Calculated properties

Crystal  Space group  System  Theory  Remark  Formation energy [eV per atom]
WMoGe2Si2  Amm2, no. 38  -  DFT (PBE)  -  -0.20
Al6SiGe  P-6m2, no. 187  -  DFT (PBE)  -  0.12
MgGeN2  P3m1, no. 156  -  r2SCAN+D3(BJ)  -  -0.56
Si7GeC3Sn3  Cm  -  DFT (PBE)  -  0.48
In4Ga2As3P3  P1, no. 1  -  rSCAN  doubtful: it includes the strain energy of another functional's geometry  -0.40
Sn2GeSe6  R-3, no. 148  -  MS2  doubtful: it includes the strain energy of another functional's geometry  -0.30
Sc2InAl2N5  R3m  -  DFT (LDA)  -  -1.53
In3Ga2N2As3  Cm, no. 8  -  DFT (PBE)  -  -0.03
Cu2In2STe3  C2, no. 5  -  DFT (r2SCAN)  doubtful: it includes the strain energy of another functional's geometry  -0.42
titanium tin selenide TiSnSe4  C2/m, no. 12  free-standing 2D crystal, 1 layer  PBE+D3(BJ)  -  -0.57
Ti3Zr3N4  Cm  -  PW91  -  -1.55
In6Se3Te2S  Cm, no. 8  -  revPBE+D3(BJ)  doubtful: it includes the strain energy of another functional's geometry  -0.42